Simulation summary

r2SCAN run on VMn2F6 [P42/mnm] finished: maximum local moment m_max = 4.23 μ_B, Js = 0.00 T, magnetic energy difference ΔE = E_other − EFM (lowest-energy other order) = -21 meV per magnetic atom
r2SCAN run on CrSbO3 [Pnma] finished: maximum local moment m_max = 2.41 μ_B, Js = 0.00 T, magnetic energy difference ΔE = E_other − EFM (lowest-energy other order) = -10 meV per magnetic atom
r²SCAN+U run on NpUFr2O6 [Fm-3m] finished: maximum local moment m_max = 1.93 μ_B, Js = 0.07 T, magnetic energy difference ΔE = E_other − EFM (lowest-energy other order) = -14 meV per magnetic atom
r²SCAN+U+rVV10 run on NiO3H3 [R3c] finished: maximum local moment m_max = 1.13 μ_B, Js = 0.24 T, absolute value of the spin polarization at EF = 100 %
r²SCAN+U run on Mn4KNCl6 [F-43m] finished: maximum local moment m_max = 3.90 μ_B, Js = 0.00 T, magnetic energy difference ΔE = E_other − EFM (lowest-energy other order) = -129 meV per magnetic atom
PBE run on MnSe [R32] finished: maximum local moment m_max = 4.14 μ_B, Js = 0.00 T, magnetic energy difference ΔE = E_other − EFM (lowest-energy other order) = -123.9 meV per magnetic atom
r²SCAN+rVV10 run on CrCs2I4 [P-1] finished: maximum local moment m_max = 3.71 μ_B, Js = 0.00 T, magnetic energy difference ΔE = E_other − EFM (lowest-energy other order) = -3.8 meV per magnetic atom
r2SCAN run on RhK2S2 [Immm] finished: maximum local moment m_max = 0.50 μ_B, Js = 0.00 T, magnetic energy difference ΔE = E_other − EFM (lowest-energy other order) = -1 meV per magnetic atom